r²SCAN+rVV10 run on clean (100) surface of TiN, reaction Co(CO)3(NO) → O* + C3CoNO3*, 1.16 nm² of surface per supercell (remark: this method missed its lab check on barriers; its electronic state is in doubt; other bonds change too; the adsorbed molecule has a nearly broken bond) finished: ΔE‡ (from the adsorbed state) = 0.71 eV
optB88-vdW//r²SCAN+rVV10 run on a-SiO2 (4.1 OH/nm²), reaction O-[C3H9Si]* + Cu(hfac)2 → O-Cu(hfac)* + [C3H9Si]hfac (Cu(hfac)2 = bis(hexafluoroacetylacetonato)copper) at a full inhibitor layer of (dimethylamino)trimethylsilane (bound by SiMe3(NMe2) + H* → SiC3H9* + C2H7N; 2.8 per nm²), 1.45 nm² of surface per supercell (remark: not checked against measurements; crowded by its periodic images; one patch of a glass that a learned potential made; the slab has a lower form) finished: ΔE‡ (from the adsorbed state) = 2.54 eV
HSE06-D3(BJ)//r²SCAN+rVV10 run on Si(110) surface with each topmost Si atom capped by one hydrogen atom, reaction Si-H* + HfCp(NMe2)3 → Si-Hf(NMe2)3* + CpH (HfCp(NMe2)3 = (cyclopentadienyl)tris(dimethylamido)hafnium), 1.25 nm² of surface per supercell (remark: r2SCAN+rVV10 missed its lab check on barriers) finished: ΔE‡ (from the adsorbed state) = 2.23 eV, TS energy relative to separated reactants = 1.50 eV
rev-vdW-DF2//r²SCAN+rVV10 run on hydroxylated monoclinic ZrO2(-111), with 4.5 bridging OH per nm², reaction O-H* + Ru(EtCp)(dmpd) → O-Ru(dmpd)* + EtCpH (Ru(EtCp)(dmpd) = (2,4-dimethylpentadienyl)(ethylcyclopentadienyl)ruthenium), 1.33 nm² cell (remark: r2SCAN+rVV10 missed its lab check on barriers; crowded by its periodic images) finished: ΔE‡ (from the adsorbed state) = 1.67 eV, TS energy relative to separated reactants = 0.82 eV
rev-vdW-DF2//r²SCAN+rVV10 run on wurtzite CoO(0001) with 5.7 bridging OH per nm² (a model of cobalt's native oxide), carrying the product of O-H* + Mo(NtBu)2(NMe2)2 → O-Mo(NtBu)2(NMe2)* + HNMe2, reaction Mo(NtBu)2(NMe2)* + H2 → MoH(NtBu)(NHtBu)(NMe2)*, 1.40 nm² cell (remark: not checked against measurements; the reference surface relaxed to a lower form; this method nearly closes the oxide's gap) finished: ΔE‡ (from the adsorbed state) = 1.09 eV, TS energy relative to separated reactants = 1.03 eV, reaction energy to the adsorbed products, relative to the separated reactants = -0.15 eV
HSE06-D3(BJ)//r²SCAN+rVV10 run on β-Si3N4(0001) with 6.0 OH and 6.0 NH per nm², carrying the product of O-H* + MoCp2H2 → O-MoH(C5H5)2* + H2, reaction MoH(C5H5)2* + H2 → MoH2(C5H5)2* + H* (with that H on an atom that held the fragment, and then MoC10H12 leaves to the gas), 1.50 nm² of surface per supercell (remark: not checked against measurements; the slab has a lower form) finished: ΔE‡ (from the adsorbed state) = 1.40 eV, TS energy relative to separated reactants = 1.31 eV, reaction energy to the adsorbed products, relative to the separated reactants = -0.49 eV, reaction energy including product desorption, relative to the separated reactants = 0.52 eV, desorption energy of the gaseous by-product = 1.01 eV
rev-vdW-DF2//r²SCAN+rVV10 run on bare Cu(100), reaction MoCl5 → MoCl4* + Cl* at a full inhibitor layer of butanethiol (bound by BuSH → C4H9S* + ½ H2; 5.9 per nm²), 1.01 nm² cell (remark: not checked against measurements; an unconfirmed saddle; the adsorbed precursor is ionized, so this holds only at about one per cell) finished: ΔE‡ (from the adsorbed state) = 2.23 eV
r²SCAN+rVV10 run on clean (10-10) facet of Ru, reaction MoOCl4 → MoCl4* + O*, 0.92 nm² of surface per supercell (remark: this method missed its lab check on barriers; a bond of the adsorbed molecule is much longer than in the gas; a higher saddle may lie on the way; r2SCAN+rVV10's magnetism here may be an artefact) finished: ΔE‡ (from the adsorbed state) = 0.50 eV
HSE06-D3(BJ)//r²SCAN+rVV10 run on amorphous HfO2 with 6.7 OH per nm², carrying the product of O-H* + Ru(C6H6)(chd) → O-Ru(C6H6)(chd·H)*, reaction Ru(C6H6)(chd·H)* + H2 → Ru(chd·H)(H2)* + C6H6 (with the co-reactant's H-H bond parted), 1.19 nm² cell (remark: not checked against measurements; a lower path may exist; a structure isn't fully relaxed; one patch of a glass that a learned potential made; the saddle may be that of another motion) finished: ΔE‡ (from the adsorbed state) = 1.42 eV, TS energy relative to separated reactants = 1.27 eV
r²SCAN+rVV10 run on Si0.5Ge0.5(100)-2×1 surface with one hydrogen atom bonded to each end of every dimer, reaction Si-H* + MoOCl4 → Si-Cl* + MoHOCl3, 1.22 nm² of surface per supercell (remark: this method missed its lab check on barriers; a higher saddle may lie on the way; a lower path may exist; an electron probably moves on adsorption; one random arrangement of the alloy) finished: ΔE‡ (from the adsorbed state) = 0.86 eV
r²SCAN+rVV10 run on a-Ta2O5 (4.7 OH/nm²), reaction Ru(cymene)(chd) → Ru(cymene)* + chd (Ru(cymene)(chd) = (1,3-cyclohexadiene)(p-cymene)ruthenium), 1.27 nm² of surface per supercell (remark: this method missed its lab check on barriers; a lower path may exist; one patch of a glass that a learned potential made; the slab has a lower form) finished: ΔE‡ (from the adsorbed state) = 2.44 eV, TS energy relative to separated reactants = 0.94 eV
optB88-vdW//r²SCAN+rVV10 run on bare Ta(110), reaction Ru(EtCp)2 → C14H17Ru* + H* (by C-H scission; Ru(EtCp)2 = bis(ethylcyclopentadienyl)ruthenium), 1.23 nm² cell (remark: r2SCAN+rVV10 missed its lab check on barriers; the adsorbed molecule has a nearly broken bond) finished: ΔE‡ (from the adsorbed state) = 1.06 eV
optB88-vdW//r²SCAN+rVV10 run on W(110), with half a layer of O in threefold hollows (2×1), reaction Ru(EtCp)2 → C14H17Ru* + H* (by C-H scission, with the H going to the surface's O; Ru(EtCp)2 = bis(ethylcyclopentadienyl)ruthenium), 1.13 nm² cell (remark: r2SCAN+rVV10 missed its lab check on barriers) finished: ΔE‡ (from the adsorbed state) = 0.50 eV, TS energy relative to separated reactants = -0.57 eV
RPBE//r²SCAN+rVV10 run on model Ru native oxide: disordered RuO2 overlayer on Ru(0001), 3.8 OH per nm², reaction O-H* + Mo(NtBu)2(NMe2)2 → O-Mo(NtBu)(NHtBu)(NMe2)2* (Mo(NtBu)2(NMe2)2 = bis(tert-butylimido)bis(dimethylamido)molybdenum), 1.57 nm² of surface per supercell (remark: r2SCAN+rVV10 missed its lab check on barriers; a structure isn't fully relaxed; includes a change of the surface's moments; its electronic state is in doubt; one patch of a glass that a learned potential made) finished: ΔE‡ (from the adsorbed state) = 0.53 eV
HSE06-D3(BJ)//r²SCAN+rVV10 run on hydroxylated hexagonal La2O3(0001) (10.0 OH/nm²), reaction Ru(dmbd)(CO)3 → Ru(dmbd)(CO)2* + CO (Ru(dmbd)(CO)3 = tricarbonyl(2,3-dimethylbutadiene)ruthenium), 1.20 nm² of surface per supercell (remark: r2SCAN+rVV10 missed its lab check on barriers; a lower path may exist; the slab has a lower form; the surface has many forms, and lower ones may exist) finished: ΔE‡ (from the adsorbed state) = 1.56 eV, TS energy relative to separated reactants = 0.54 eV
rev-vdW-DF2//r²SCAN+rVV10 run on native Mo oxide modelled as amorphous MoO3 at an OH density of 4.1 nm⁻², after the reaction O-H* + MoO2Br2 → O-MoO2Br* + HBr, reaction MoO2Br* + H2 → MoHO2* + HBr, 1.46 nm² of surface per supercell (remark: not checked against measurements; one patch of a glass that a learned potential made; the precursor's own reaction is doubtful) finished: ΔE‡ (from the adsorbed state) = 1.31 eV, TS energy relative to separated reactants = 1.24 eV, reaction energy to the adsorbed products, relative to the separated reactants = 1.01 eV, reaction energy including product desorption, relative to the separated reactants = 1.30 eV, ΔE_rxn (separated reactants → separated products, surface annealed) = 1.16 eV, desorption energy of the gaseous by-product = 0.29 eV
ωB97M-V//r²SCAN+rVV10 run on NH2/NH3-terminated AlN(0001) (75%/25% of top-layer Al sites) after N-H* + MoO2Br2 → N-MoO2Br* + HBr, reaction MoO2Br* + H2 → MoHOBr(OH)*, 1.00 nm² of surface per supercell (remark: not checked against measurements; the adsorbed and transition states count from slightly different forms of the surface; the polar slab has an unscreened field; the precursor's own reaction is doubtful; the reference surface relaxed to a lower form) finished: ΔE‡ (from the adsorbed state) = 1.64 eV
r²SCAN+rVV10 run on Mo(110) with a (2×1) overlayer of 0.5 ML O in threefold hollow sites, reaction RuCp2 → C10H9Ru* + H* (by C-H scission, with the H going to the surface's O; RuCp2 = bis(cyclopentadienyl)ruthenium), 1.12 nm² of surface per supercell (remark: this method missed its lab check on barriers) finished: ΔE‡ (from the adsorbed state) = 0.70 eV, TS energy relative to separated reactants = -0.14 eV
r²SCAN+rVV10 run on bare c-TaN(100) (distorted), reaction MoCl5 → MoCl4* + Cl* at a full inhibitor layer of 3-hexyne (bound by hexyne → C6H9* + ½ H2; 3.2 per nm²), 1.54 nm² of surface per supercell (remark: not checked against measurements; from a constrained structure, not a true saddle; the adsorbed precursor is ionized, so this holds only at about one per cell; the ideal slab's distortion is peculiar to this cell; the inhibitors move aside, over an unknown barrier; the top may be a constrained point on the way into the layer) finished: ΔE‡ (from the adsorbed state) = 1.45 eV
rev-vdW-DF2//r²SCAN+rVV10 run on amorphous TiO2 surface with 4.1 OH per nm², after Ru(cymene)(chd) adsorption via H transfer from O-H* to chd, giving O-Ru(cymene)(chd·H)*, reaction Ru(cymene)(chd·H)* + H2 → RuH(cymene)* + chd·H2, 1.46 nm² of surface per supercell (remark: not checked against measurements; a lower path may exist; an approximate top, which may be no true saddle; one patch of a glass that a learned potential made) finished: ΔE‡ (from the adsorbed state) = 1.12 eV, TS energy relative to separated reactants = 1.04 eV
HSE06-D3(BJ)//r²SCAN+rVV10 run on a-Al2O3 (7.2 OH/nm²), reaction C10H23Si* + H2 → C10H24Si + H* at a full inhibitor layer of (dimethylamino)dimethyl(octyl)silane (bound by SiMe2(nOct)(NMe2) + H* → SiC10H23* + C2H7N; 2.7 per nm²), 1.11 nm² of surface per supercell (remark: r2SCAN+rVV10 missed its lab check on layers' densities and losses; a lower path may exist; crowded by its periodic images; includes a surface proton's move; one patch of a glass that a learned potential made; other bonds change too; the slab has a lower form) finished: ΔE‡ (from the adsorbed state) = 2.39 eV
optB88-vdW//r²SCAN+rVV10 run on hydroxylated wurtzite ZnO(0001), with 5.6 bridging OH per nm², reaction MoCl5 → MoCl4* + Cl* at a full inhibitor layer of aniline (bound by aniline + OH* → C6H6N* + H2O; 4.9 per nm²), 1.44 nm² cell (remark: not checked against measurements; a structure isn't fully relaxed; from a constrained structure, not a true saddle; the adsorbed precursor is ionized, so this holds only at about one per cell; the polar slab has an unscreened field) finished: ΔE‡ (from the adsorbed state) = 7.13 eV